First-principles data

HSE12s predicts that BaTeSeS (Pmm2) (remark: doubtful: the cell and its end members may not have kept one structure) has a ΔE_mix vs. P4mm BaTeSe2 and P4mm BaTeS2 of 13.86 meV per atom.